* amorphous WO3 slab with a surface OH density of 4.1 per nm², modeling the native oxide on tungsten, reaction Ru(tmm)(CO)3 → Ru(tmm)(CO)2* + CO (Ru(tmm)(CO)3 = tricarbonyl(trimethylenemethane)ruthenium) at a full inhibitor layer of 3-hexyne (bound by hexyne + H* → C6H11*; 2.7 per nm²), less one molecule per cell,, 1.46 nm² cell, gas at 10 Pa: transition-state theory on rev-vdW-DF2//r2SCAN+rVV10 (remark: not checked against measurements; from a constrained structure, not a true saddle; one patch of a glass that a learned potential made; with estimated vibrations) Arrhenius activation energy at 250 °C, relative to the adsorbed state 2.06 eV, log10(k/s⁻¹) from the adsorbed state at 250 °C -6.8, log kb (base 10, backward reaction, s⁻¹) at 250 °C 7.7, decadic logarithm of the reaction probability per incident molecule at 250 °C -19.8
* Si(110) surface with each topmost Si atom capped by one hydrogen atom, reaction Si-H* + Hf(MeCp)2Me(OMe) → Si-Hf(MeCp)2(OMe)* + CH4 (Hf(MeCp)2Me(OMe) = methoxo(methyl)bis(methylcyclopentadienyl)hafnium), 1.25 nm² cell, gas at 10 Pa: transition-state theory on optB88-vdW//r2SCAN+rVV10 (remark: r2SCAN+rVV10 missed its lab check on sticking probabilities) Arrhenius activation energy at 250 °C, relative to the adsorbed state 1.51 eV, log10(k/s⁻¹) from the adsorbed state at 250 °C -2.7, log kb (base 10, backward reaction, s⁻¹) at 250 °C -3.4, decadic logarithm of the reaction probability per incident molecule at 250 °C -14.0
* TiN(100) (clean surface), reaction Y(MeCp)3 → C18H20Y* + H* (by C-H scission, on the surface's metal atoms; Y(MeCp)3 = tris(methylcyclopentadienyl)yttrium), 1.16 nm² cell, gas at 10 Pa: transition-state theory on optB88-vdW//r2SCAN+rVV10 (remark: r2SCAN+rVV10 missed its lab check on sticking probabilities) Arrhenius activation energy at 250 °C, relative to the adsorbed state 0.94 eV, log10(k/s⁻¹) from the adsorbed state at 250 °C 4.0, log kb (base 10, backward reaction, s⁻¹) at 250 °C 2.5, decadic logarithm of the reaction probability per incident molecule at 250 °C -3.5
* amorphous HfO2 surface with an OH density of 6.7 nm⁻², reaction O-H* + Hf(NMe2)4 → O-Hf(NMe2)3* + HNMe2 (Hf(NMe2)4 = tetrakis(dimethylamido)hafnium) at a full inhibitor layer of dichlorodimethylsilane (bound by SiMe2Cl2 + H* → SiC2H6Cl* + HCl; 3.3 per nm²), less one molecule per cell,, 1.19 nm² cell, gas at 10 Pa: transition-state theory on optB88-vdW//r2SCAN+rVV10 (remark: not checked against measurements; one patch of a glass that a learned potential made; the top may be a constrained point on the way into the layer; with estimated vibrations) Arrhenius activation energy at 250 °C, relative to the adsorbed state 0.48 eV, log10(k/s⁻¹) from the adsorbed state at 250 °C 4.1, log kb (base 10, backward reaction, s⁻¹) at 250 °C 6.9, decadic logarithm of the reaction probability per incident molecule at 250 °C -6.6